DFT results

compound & symmetry & method & r2SCAN+U BTE phonon MFP at 50% thermal conductivity accumulation at room temperature [nm] & four-phonon contribution to the total scattering rate of heat-carrying phonons at room temperature (BTE, r2SCAN+U) [%] \\
\hline
trirutile V2WO6 & - & r2SCAN+U & 32.8 & 4.9 \\
orthorhombic CaMnO3 & No. 62 & r2SCAN+U & 40.5 & 7.0 \\
rhombohedral Mg3Ni3MnO8 & No. 166 & r2SCAN+U & 49.0 & 3.5 \\
triclinic Tm2Cu(SO4)2(TeO3)2 & No. 2 & r2SCAN+U & 16.9 & 14.9 \\
tetragonal PtVO4 & No. 113 & r2SCAN+U & 114.3 & 3.2 \\
monoclinic RbNaMo2O4 & No. 10 & r2SCAN+U & 4.5 & 20.0 \\
tetragonal PbBiMnO4 & No. 114 & r2SCAN+U & 20.3 & 22.2 \\
orthorhombic Mg2FeGaAl2O8 & No. 17 & r2SCAN+U & 149.4 & 2.1 \\